Formula  Symmetry  Case  Functional  Remark  Result
B4NP2As  Cm  (010) surface, 4.6 Å film  TM  doubtful: it includes the strain energy of another functional's geometry  specific surface energy 1.2 J/m²
Sn4GeTe5  I4  (110) surface, 13.9 Å film  WC  -  E_vac − E_CBM 3.7 eV
orthorhombic strontium thioaluminate (SrAl₂S₄)  No. 66  Ge_Al, 1 out of 12  HSE06  -  computed largest eigenvalue gap in the neighborhood of the Fermi level 2.158 eV; computed gap between the highest occupied and lowest unoccupied levels 0.873 eV; net spin magnetic moment per cell 1 μ_B; largest on-site spin moment 0.193 μ_B
Ru2Co3  Immm  (001) surface, 12.6 Å film  PBEsol  -  specific surface energy 3.3 J/m²
orthorhombic SrPd₂Sb  No. 62  (1 0 0) surface, film 11.6 angstroms in thickness  LDA  -  electron work function 4.5 eV
Cd3ZnTe4  Pmc21  neutral Te vacancy (site 1 of 4), 32-atom cell, from the pure elements  r2SCAN  -  energy of formation 2.8 eV
rhombohedral La₈Co₃Pd  No. 166  -  SOGGA  -  density of states within about 0.4 eV of the Fermi energy 1.005 states/eV per atom; mixing enthalpy with respect to R-3m La₂Pd and R-3m La₂Co -6.231 meV per atom
orthorhombic Ti₂ZnGe₃  No. 38  (0 1 0) surface, film 5.5 angstroms in thickness  PBEsol  doubtful: the cells may differ in a second way, such as a distortion that only some of them made, so their differences needn't come from the stated change  specific surface energy 2.0 J/m²
rhombohedral Sc₄Cu₂GaAl  No. 166  Pb_Al, 1 out of 4  r2SCAN+SOC  -  density of states within about 0.4 eV of the Fermi energy 0.619 states/eV per atom
monoclinic Pt₂NiCu₃  No. 12  (1 0 0) surface, film 7.8 angstroms in thickness  r2SCAN  -  electron work function 4.9 eV
Bi₂Sb₂S₃Te₃  -  neutral v_Te (6-fold site) in a sheet, supercell size: 20 atoms, reference: pure elements  PBEsol  -  energy of formation 1.2 eV
tetragonal Ta₄Ru  No. 87  (1 1 0) surface, film 10.2 angstroms in thickness  r2SCAN  -  density of states within about 0.2 eV of the Fermi energy 0.995 states/eV per atom
tetragonal RbAgI₂  No. 119  Br_I, 1 out of 18  PBEsol  -  computed largest eigenvalue gap in the neighborhood of the Fermi level 2.041 eV; computed gap between the highest occupied and lowest unoccupied levels 2.041 eV
tetragonal MoRuAl  No. 107  (1 1 0) surface, film 4.2 angstroms in thickness  r2SCAN+SOC  -  density of states within about 0.2 eV of the Fermi energy 0.805 states/eV per atom
rhombohedral Mg₂Zn₅STe₆  No. 160  neutral v_Te (site 1 of 6), 42 atoms/cell  r2SCAN+rVV10  -  computed largest eigenvalue gap in the neighborhood of the Fermi level 1.146 eV; computed gap between the highest occupied and lowest unoccupied levels 1.146 eV
trigonal HfTaN₂  No. 164  (10-10) surface, film 10.3 angstroms in thickness  r2SCAN  -  computed bandgap energy 0.0 eV